DFT results

r²SCAN predicts that Ag4OF2 (C2/m) has an elastic modulus c46 of -2.1 GPa. r²SCAN predicts that InTaTeO5(TeO3) (Pca21) has a closest Ta–O contact distance of 1.89 Å, a closest Te–O contact distance of 1.89 Å and a closest In–O contact distance of 2.15 Å. r2SCAN+SOC predicts that monoclinic Mg(NO3)2·2H2O (P21/c) has a VB spin splitting of 0.00 meV, a k-linear spin-splitting coefficient of the valence band of 0.00 eV Å, a magnitude of the conduction-band spin splitting of 0.00 meV and a conduction-band spin-splitting constant α of 0.00 eV Å. r²SCAN gives orthorhombic LaMgCu2 (Pmmn) an interband ε_2 at 0.5 eV of 60, an interband ε_2 at 0.75 eV of 48, an interband ε_2 at 1 eV of 31, an interband ε_2 at 1.25 eV of 25, an interband ε_2 at 1.5 eV of 21 and an interband ε_2 at 2 eV of 14.